Calculations on an O atom (bonded to 2 Ga and 1 Zn; 3.58 Å from the defect) at an O vacancy (charge +2; the missing O was bonded to 2 Ga and 1 Zn; nearest metals Ga at 1.8 Å, Zn at 2.3 Å, Ga at 2.4 Å, Ga at 3.1 Å and Ga at 3.1 Å) in gallium zinc oxide (amorphous, 2 Ga per 1 Zn) with LAK on r²SCAN geometries (remark: such values missed their lab check; a learned potential made the glass) yield a ¹⁷O quadrupolar coupling constant C_Q of 5.21 MHz. Calculations on one Pd atom on free-standing monolayer 1H-MoS2 with one S vacancy in the upper face, at 6% biaxial tension with HSE06+rVV10 on r²SCAN+rVV10 geometries (remark: not checked against measurements; from below, a trap on the path costs more to leave) yield an Ea for penetration of the sheet from above, from the landing site of 1.12 eV and a penetration barrier from below, relative to the landing site of 0.02 eV. With optB86b-vdW on r²SCAN geometries, we obtain for dissolved Hf in Au (No. 225) (remark: the same calculation in r2SCAN missed its lab check on differences between solutes) an equilibrium activation enthalpy of vacancy-assisted diffusion, with its most stable site as the zero of energy of 2.02 eV. With DFT (PBEsol), we obtain for randomly placed P atoms on Al sites in RuAl (Pm-3m) (2.8 per 100 lattice sites, or 6% of the Al sites) a typical nearest-neighbor distance d(P–P) of 4.62 Å, a typical distance d(P–Al) to the closest Al atom of 2.98 Å, a typical distance d(P–Ru) to the closest Ru atom of 2.45 Å, a typical nearest-neighbor distance d(Al–Al) of 2.91 Å, a typical distance d(Al–Ru) to the closest Ru atom of 2.56 Å and a typical nearest-neighbor distance d(Ru–Ru) of 2.95 Å.